DFT results

low-density amorphous InGaZnO4 (5.53 g/cm³), Ga atom (bonded to 4 O at 1.79 to 1.85 Å), defect-free, quenched sample 1 | r2SCAN with semicore states (remark: such values missed their lab check; a learned potential made the glass) | ⁷¹Ga quadrupolar coupling constant C_Q -11.7 MHz
α-cristobalite SiO2(101) with 4.9 Q³ silanols/nm², surface O atom (bonded to H and Si, and to Hf of the adsorbate; level with the adsorbate-free surface's top heavy atom) beside the adsorbed product of the step O-Hf(OiPr)3* + H2O → O-Hf(OH)(OiPr)2* + iPrOH (earlier: Hf(OiPr)4 monomer binds at O-H and loses OiPr as iPrOH), coverage 0.61 per nm² | HSE06 ΔSCF on r2SCAN+rVV10 geometries (remark: its lab check passed, but had no case like this; the product may have lower forms) | O 1s BE (vs. E_vac of the adsorbate-free surface, one-point calibration to experiment) 539.43 eV | O 1s BE shift from the substrate signal 1.48 eV